{"formula": "Al2PAs", "sg": "R3m", "xc": "SevenNet-l3i5 (machine-learned potential)", "formation energy [eV/atom]": -0.57}
{"formula": "AuPt3", "sg": "Cmmm", "xc": "revPBE", "remark": "doubtful: it includes the strain energy of another functional's geometry", "formation energy [eV/atom]": 0.08}